Calculated properties

Task: estimate the PBE result for GaIn3N6Sc2 (P4mm, No. 99).
Answer: volume 12 Å³/atom